Simulation summary

Task: estimate the DFT (r2SCAN) result for a Si dangling bond (backed by two N and one O) with added O near the interface of Si4O5N2 on Si(001) (4.1 Å into the amorphous Si4O5N2 from interface 1) (remark: one site in one model; the site was built around H, so may be tight; a lower structure may be missing; the passivant also bonds to other atoms; its rebonding leaves an atom further out short of a bond; not checked against measurements).
Answer: passivation reaction energy (negative if exothermic) exchanging atoms with O2 molecules (Fermi level at mid-gap of Si) -3.81 eV and passivation reaction energy (negative if exothermic) from H2O, releasing H2 (Fermi level at mid-gap of Si) -1.32 eV

Task: estimate the harmonic transition-state theory on RPBE//rev-vdW-DF2 result for *HCOOH → *HCOO + *H on CO*-precovered Mo(110), 10.7 CO* nm⁻² (1.12 nm² cell) (remark: any barrier to entering the layer is left out).
Answer: log10 of the reaction probability per collision from the gas (300 °C, if the layer doesn't block it) -18.4

Q: What does r2SCAN+rVV10 give for the etch step CH3F(g) → CH3 (on 1 O) + F (on 1 Hf), with the surface's O-Hf formed, and Hf-O parted (CH3F breaking its C-F bond) on bare a-HfO2 (1.19 nm² cell) (remark: one patch of a glass that a learned potential made)?
A: The F-C distance at the transition state (a bond that the reaction breaks) is 1.96 Å and the lower bound on the transition state's imaginary frequency is 467 cm-1.

Q: What does DFT (r2SCAN) give for a substitutional vanadium impurity at the gallium site in beta-Ga2O3 (on the Ga site with 6 O neighbours at a mean 2.00 Å, net spin 1 μB at charge +1 and 2 μB at charge 0) (remark: the host also self-traps holes; such values missed their lab check)?
A: The emission width at 0 K (hole capture at charge 0) is 0.54 eV.

Task: estimate the HISS result for a vacant cadmium site in zincblende CdTe (net spin 1 μB at charge -1 and 0 μB at charge -2) (remark: one charge is never the lowest (negative U); from an extrapolated curve; such values missed their lab check).
Answer: relaxation energy (charge -1, from the geometry of charge -2) 0.26 eV and Huang Rhys factor (charge -1, from the geometry of charge -2) 35

Q: What does r2SCAN ΔSCF on r2SCAN+rVV10 geometries give for a C atom (in C4H10AlO; bonded to 3 H and C; one of 2 alike) of the adsorbed product of the step O-H* + AlMe2(OiPr) → O-AlMe(OiPr)* + CH4 on amorphous Ta2O5 with 4.7 OH per nm² (coverage 0.79 per nm²) (remark: its lab check passed, but had no case like this; one small patch, and a learned potential made the glass; the surface is metastable, as it has a lower form; the product may have lower forms)?
A: The core-level C 1s binding energy (from the vacuum level of the adsorbate-free surface, calibrated to one measured line) is 289.32 eV.

Task: estimate the CCSD(T)//ωB97X-D3(BJ) result for the gas-phase conversion of Ti(NH2)3F to Ti(NH2)4 via protonolysis by NH3 with release of HF (remark: the same calculation in ωB97M-V missed its lab check on activation energies; the saddle lies below the separated products; its basis overbinds saddles with such heavy atoms, so the barrier is probably too low).
Answer: activation enthalpy at 298 K (from separated reactants, singlet path) 65.3 kJ/mol

Task: estimate the hybrid DFT (HSE06) result for the complex formed by a substitutional phosphorus impurity at the carbon site and a vacant carbon site in 4H-SiC (space group P6_3mc, hexagonal) (on the hexagonal site of C and the hexagonal site of C, net spin 1 μB at charge 0 and 0 μB at charge -1) (remark: one charge is never the lowest (negative U); the carrier changes its orbital on the way; such barriers missed their lab check, and real ones can be far lower).
Answer: classical capture barrier from the configuration-coordinate curves (electron capture at charge 0) 0.04 eV, Marcus capture barrier (electron capture at charge 0) 0.03 eV and Marcus capture barrier (hole capture at charge -1) 0.91 eV

Task: estimate the harmonic transition-state theory on optB88-vdW//rev-vdW-DF2 result for CH2CH* dissociating to CH2* + CH* on Mo/Si-terminated tetragonal MoSi2 (110) (remark: the same calculation in rev-vdW-DF2 missed its lab check on barriers).
Answer: log10 of the forward rate constant in s⁻¹ (200 °C) 3.7, log10 of the forward rate constant in s⁻¹ (300 °C) 5.3, log10 of the forward rate constant in s⁻¹ (400 °C) 6.4 and log10 of the backward rate constant in s⁻¹ (300 °C, per site at unit coverages) -1.0

Q: What does r2SCAN+rVV10 give for a single Mg adatom at an A step (with a square microfacet) of Ru(0001) (remark: the program warned about an electronic state; the slab's magnetism may be an artefact)?
A: The energy at the step's foot relative to the terrace is -0.803 eV.

Q: What does r2SCAN-D4/SMD//B3LYP-D4 with no outer waters and a literature proton hydration energy give for the dissociation of [Co(C2H6O7P2)(H2O)4]⁺ into [Co(C2H5O7P2)(H2O)3], H2O and H⁺ in water (ligand, in any protonation state: 1-hydroxyethane-1,1-diphosphonate) (remark: the same calculation in ωB97M-V/SMD missed its lab check; the method's mean absolute error on like measurements is 4.0 log units; a ligand is largely a radical, so the oxidation state is only formal)?
A: The pKa at 25 °C is 0.8.

Q: What does RPBE//rev-vdW-DF2 give for CHCHC(CC)CC* on Al/Ru-terminated RuAl(110) (remark: the same calculation in rev-vdW-DF2 missed its lab check)?
A: The formation energy (against CH4(g) and H2(g)) is 11.77 eV.

Task: estimate the r2SCAN ΔSCF on r2SCAN+rVV10 geometries result for an O atom (bonded to C, and to Al of the surface; O-C 1.30 Å, O-surface Al 1.90 Å) of intact adsorbed CoCp(CO)2 on pristine AlN (10-10) facet (coverage 1.08 per nm²) (remark: its lab check passed, but had no case like this).
Answer: core-level O 1s binding energy (from the vacuum level of the adsorbate-free surface, calibrated to one measured line) 537.07 eV

Task: estimate the DFT (r2SCAN) result for the (112)[1-10] symmetric tilt grain boundary in C11b WSi2 (pulled along its normal at 0 K with the lateral lattice held, 42-site bicrystal 4.5 Å across at its narrowest with boundaries 14 Å apart) (remark: not checked against measurements).
Answer: change in the ideal tensile strength from the perfect crystal's (that being pulled the same way in its smallest cell) -36.2 %

Q: What does PBEsol on r2SCAN geometries give for dissolved V in HfB2 (space group P6/mmm) (rich limits set by the pure elements or spontaneous vacancies, ignoring other compounds) (remark: the same calculation in r2SCAN missed its lab check; may not be converged with the cell's size; this route is in doubt)?
A: The equilibrium activation energy of diffusion by Hf vacancies, from its most stable site (Hf-rich) is 10.97 eV and the equilibrium activation energy of diffusion by Hf vacancies, from its most stable site (B-rich) is 7.73 eV.

Task: estimate the optB86b-vdW on r2SCAN geometries result for a substitutional beryllium impurity at the nitrogen site in Ti2CN (space group I4_1/amd, tetragonal) (an ordered alloy) (remark: not checked against measurements).
Answer: solution energy (against bulk Be and N2) 5.13 eV

Task: estimate the LAK + Landauer transport result for θ-CuAl2 (211) twin boundary with Mg replacing Al (1.36 solute atoms per nm²) (remark: the same calculation in r2SCAN missed its lab check on pure metals' clean boundaries; may include another fault beside the boundary; may not be converged).
Answer: specific resistance added to the clean boundary's 0.057 fΩ m², specific resistance 1.01 fΩ m², mean electron reflection probability 48.4 % and Landauer conductance per area 0.4812 ×10¹⁵ S/m²

Q: What does PBE0-D3(BJ)/SMD//B3LYP-D4 give for the reaction of the HF2⁻ anion with TaO(OH)2–OTaO(OH)2 (model compound for Ta2O5) that cleaves the Ta–O linkage in water (4 further explicit waters, etchant at 1 mol/L, a path on which the metal first binds the new group) (remark: this method missed its lab check; includes the metal's uptake of water; the metal may hold too few waters; forms with a further bridge, which can be much lower, were left out)?
A: The Gibbs energy of the reactant complex relative to the separated reactants (25 °C) is -76.2 kJ/mol, the Gibbs energy of the first transition state relative to the separated reactants (Ta-F forms, 25 °C) is -48.8 kJ/mol, the Gibbs energy of the first intermediate relative to the separated reactants (with the bond whole and a new group other than water on the metal, 25 °C) is -105.7 kJ/mol, the Gibbs energy of the second intermediate relative to the separated reactants (with the bond whole and a new group other than water on the metal, 25 °C) is -129.9 kJ/mol, the Gibbs energy of the third transition state relative to the separated reactants (2 H transfers, 25 °C) is -87.0 kJ/mol and the Gibbs energy of the third intermediate relative to the separated reactants (with the bond whole and a new group other than water on the metal, 25 °C) is -105.2 kJ/mol.

Task: estimate the transition-state theory on HSE06-D3(BJ)//r2SCAN+rVV10 with a ωB97M-V cluster correction result for the reaction O-H* + AlMe2(OiPr) → O-AlMe(OiPr)* + CH4 (first ligand exchange) on Si(100)-(2×1), with one OH and one H on each dimer, and every OH on the same side of the row (1.18 nm² cell) (remark: r2SCAN+rVV10 missed its lab check on barriers).
Answer: log10 of the rate constant of crossing the barrier in s⁻¹ (from the adsorbed state, 100 °C) 1.3, log10 of the rate constant of crossing the barrier in s⁻¹ (from the adsorbed state, 200 °C) 3.6, log10 of the rate constant of crossing the barrier in s⁻¹ (from the adsorbed state, 300 °C) 5.2 and log10 of the rate constant of crossing the barrier in s⁻¹ (from the adsorbed state, 400 °C) 6.2

Task: estimate the PBEsol ΔSCF on r2SCAN+rVV10 geometries result for a Si atom (in Cl3Si; bonded to 3 Cl, and to Ti of the surface) of the adsorbed product of the step SiCl3* → SiCl2* + Cl* (earlier: Si2Cl6 dissociates at its bond to SiCl3; SiCl3 = trichlorosilyl) on pristine TiN (100) facet (coverage 0.86 per nm²) (remark: not checked against measurements; the program warned about the relaxation's electronic state; the product may have lower forms).
Answer: core-level Si 2p3/2 binding-energy shift (relative to Si bonded to 3 Cl and Si in gaseous Si2Cl6, after adding the adsorbate-free surface's work function) -4.35 eV

Q: What does r2SCAN+rVV10 give for the reaction Zr(CH3COO)4* + 4 H* (on O) → Zr vacancy holding 4 H + Zr(CH3COO)4(g) at a top Zr atom (originally bonded to 6 O) on uncovered monoclinic ZrO2 (-111) (1.33 nm² cell) (remark: not checked against measurements; a state may be metastable)?
A: The desorption energy of the etch product is 5.26 eV.

Task: estimate the PBEsol ΔSCF on r2SCAN+rVV10 geometries result for a Cl atom (in C2H6ClO3Si; bonded to Si) of the adsorbed product of the step O-SiMe2Cl* + O3 → O-SiMeCl(OOOMe)* (earlier: SiMe2Cl2 binds at O-H and loses Cl as HCl) on (101)-oriented α-cristobalite SiO2 with a single-silanol surface concentration of 4.9 × 10¹⁴ cm⁻² (coverage 0.61 per nm²) (remark: not checked against measurements; the product may have lower forms).
Answer: core-level Cl 2p3/2 binding-energy shift (relative to Cl bonded to Si in gaseous SiMe2Cl2) -0.29 eV

Q: What does rev-vdW-DF2 give for CH3CH2I adsorbed on Rh(111) precovered with 2.5 Me-amd per nm² (1.57 nm² cell, Me-amd: N,N'-dimethylacetamidinate)?
A: The shortest bond from adsorbate I to surface Rh is 2.69 Å, the longest C-H bond length within the adsorbate is 1.11 Å, the C-C bond length within the adsorbate is 1.51 Å and the C-I bond length within the adsorbate is 2.30 Å.

Task: estimate the r2SCAN on r2SCAN+rVV10 geometries result for an N atom (in C6H18N3Si; bonded to 2 C and Si) of reacted SiH(NMe2)3 (split into C6H18N3Si (on Pt) and H (on Pt)) on bare Pt(111) surface (coverage 0.94 per nm²) (remark: other products may be lower; the hole is probably overscreened in this small cell).
Answer: Bader charge of N (with the core hole, counting its charge) -1.32 e and adsorbate's gain of Bader electrons with the core hole (which overstates the charge transfer) 0.65

Task: estimate the r2SCAN ΔSCF result for the nearest metal to an H on metal at an O vacancy holding two H (charge 0) in amorphous In-Ga oxide (In:Ga = 1:2) (remark: not checked against measurements; a learned potential made the glass; some sites include a lasting rearrangement of the glass).
Answer: core-level Ga 2p binding-energy shift (relative to its element's mean in the defect-free film, mean over 15 sites where that is Ga) -0.22 eV, core-level Ga 2p binding-energy shift (relative to its element's mean in the defect-free film, lowest of 15 sites where that is Ga) -0.75 eV, core-level Ga 2p binding-energy shift (relative to its element's mean in the defect-free film, highest of 15 sites where that is Ga) 0.06 eV, scatter (1σ) of the core-level Ga 2p binding-energy shift (over 15 sites where that is Ga) 0.21 eV, core-level Ga 2p binding-energy shift (relative to its element's mean in the defect-free film, mean over the 6 sites where it's bonded to 3 O and 1 H) -0.15 eV and core-level Ga 2p binding-energy shift (relative to its element's mean in the defect-free film, mean over the 9 sites where it's bonded to 4 O and 1 H) -0.27 eV

Q: What does RPBE//r2SCAN+rVV10 give for the removal of one surface atom as Ti(g) on C54-TiSi2(001), restructured from the clean surface, after adsorbing 0.6 N per nm² (1.57 nm² cell) (remark: not checked against measurements; a rebuilt layer, which a real surface needn't reach; an upper bound)?
A: The removal energy (at the easiest site found, with any ligands taken from the surface) is 6.57 eV.

Q: What does LAK on r2SCAN geometries give for an O atom (bonded to 4 Zn at 1.96 to 2.12 Å) in a-GaZnO (Ga:Zn = 1:5) (defect-free, quenched sample 4) (remark: such values missed their lab check; a learned potential made the glass)?
A: The quadrupole coupling C_Q of ¹⁷O is 3.13 MHz.

Q: What does LAK on r2SCAN geometries give for a Zn atom (bonded to 4 O at 1.98 to 2.07 Å) in a-InZnO (In:Zn = 1:5) (defect-free, quenched sample 5) (remark: such values missed their lab check; a learned potential made the glass)?
A: The quadrupole coupling C_Q of ⁶⁷Zn is 20.2 MHz.

Q: What does DD-PBE0 on HSE06 geometries give for the complex formed by a substitutional nitrogen impurity at the oxygen site and a vacant indium site in InGaZnO4 (space group P2/m, monoclinic) (Ga and Zn ordered in rows, charge +1, spin 1/2, on the In site with 6 O at a mean 2.19 Å and the O site with 1 Ga and 3 In at a mean 2.15 Å, about C1 symmetry, nucleus: In with 6 O at 2.11 to 2.46 Å, 2.85 Å from the atom with the most spin)?
A: The quadrupole coupling eQVzz/h of ¹¹⁵In is -269 MHz and the net spin on the atom (in its Voronoi cell) is 0.005 electrons.

Q: What does HSE06-D3(BJ)//r2SCAN+rVV10 give for the reaction Sn* + 4 F* + C2H6(g) → Sn vacancy + SnF3(C2H5)(g) + HF(g) at a top Sn atom (originally bonded to 6 F) on (001)-oriented SnF4 surface (1.65 nm² cell) (remark: r2SCAN+rVV10 missed its lab check on which materials etch)?
A: The overall reaction energy per atom removed is 4.20 eV.

Task: estimate the rev-vdW-DF2 result for the reaction Ni(Me-amd)2* → Ni(Me-amd)* + Me-amd* on Al-terminated Ni2Al3(10-11) (Me-amd: N,N'-dimethylacetamidinate) (remark: this method missed its lab check; no saddle, as the path falls straight to the products).
Answer: energy of the proposed path's top above the adsorbed reactant 0.11 eV and energy of the proposed path's top relative to the gas-phase reactant -5.31 eV

Q: What does transition-state theory with Eckart tunneling on ωB97M-V//ωB97X-D3(BJ) give for the gas-phase reaction Nb((CH3)3CN)(N(CH3)2)3 + N2H4 → Nb((CH3)3CNH)(N(CH3)2)3(NH2NH) (remark: not checked against measurements; may be far slower at low pressure)?
A: The log10 of the rate constant in cm³ molecule⁻¹ s⁻¹ (100 °C, high-pressure limit) is -24.5, the log10 of the rate constant in cm³ molecule⁻¹ s⁻¹ (200 °C, high-pressure limit) is -22.5, the log10 of the rate constant in cm³ molecule⁻¹ s⁻¹ (300 °C, high-pressure limit) is -21.2 and the log10 of the rate constant in cm³ molecule⁻¹ s⁻¹ (400 °C, high-pressure limit) is -20.1.